First-principles data

rutile titanium dioxide (space group P4_2/mnm, no. 136), Ti-site Cr, charge -1, spin 3/2, about D2h symmetry
functional: DD-PBE0 on HSE06 geometries
total spin population on the Cr atoms: 2.77 electrons
total spin population on the O atoms: 0.11 electrons
total spin population on the Ti atoms: 0.12 electrons

sinoite (disilicon dinitride oxide), Si-site Cr, net charge -2, spin quantum number 2, approx. C1 local symmetry
functional: DD-PBE0 on HSE06 geometries
total spin population on the Cr atoms: 3.63 electrons
total spin population on the N atoms: 0.18 electrons
total spin population on the O atoms: 0.10 electrons
total spin population on the Si atoms: 0.09 electrons